[r2SCAN+rVV10] a-Si3N4 with 4.3 NH2/nm² and 4.3 NH/nm², reaction WF6 → WF5* + F* at a full inhibitor layer of acetylacetone (enol) (bound by Hacac + NH2* → C5H7O2* + NH3; 3.4 per nm²), 1.16 nm² cell (remark: not checked against measurements; from a constrained structure, not a true saddle; its edge-sharing tetrahedra may be unusually reactive; one patch of a glass that a learned potential made; the slab has a lower form): E_TS relative to the separated reactants = 1.05 eV, energy barrier with respect to the adsorbed state = 1.39 eV, increase in TS energy caused by the inhibitor, relative to the uninhibited surface, each at its best site = 1.59 eV
[HSE06 at r2SCAN's lattice] argutite (GeO2), Ga_Ge-H_i, charge 0, C1 symmetry, local vibrational mode: the 3rd highest of 3, a bend or wag of H across its bond to O (remark: may lie within the host's longitudinal optical band): ν_harm = 881 cm-1
[optB88-vdW//r2SCAN+rVV10] aminated m-HfO2(001) with 3.8 bridging NH2/nm² and 3.8 bridging OH/nm², reaction N-H* + SiMe3(NMe2) → N-SiMe3* + HNMe2 (SiMe3(NMe2) = (dimethylamino)trimethylsilane), 1.06 nm² cell (remark: not checked against measurements; the slab has a lower form): energy of the adsorbed products relative to the separated reactants = -0.79 eV, reaction energy to the fully separated products, referenced to the separated reactants = -0.32 eV, by-product desorption energy = 0.47 eV
[transition-state theory on ωB97M(2)//PBE0-D3(BJ)] gas-phase reaction BaEt2 → BaHEt + C2H4 (remark: not checked against measurements; the saddle lies below the separated products): log10(k∞/s⁻¹) at 200 °C = 4.2, log10(k∞/s⁻¹) at 300 °C = 5.8, log10(k∞/s⁻¹) at 400 °C = 7.0